Within SevenNet-l3i5 (machine-learned potential), MgZnPbSnTe₄ (P2/m) is found to have a Hill-averaged shear modulus G_H of 11.05 GPa, an E_Hill of 30.47 GPa, a VRH Poisson's ratio of 0.379, an isotropic aggregate V_P of 2.963 km/s, a transverse wave speed c_T in a polycrystalline solid of 1.308 km/s and an elastic Debye temperature θ_D of 141.8 K.
Within SevenNet-0 (machine-learned potential), Sc₆SiGeC₂ (Fm3̄m) (+0.8% biaxial strain in the (001) plane) (remark: without LO-TO splitting) is found to have a top zone-centre optical mode of 591 cm^-1.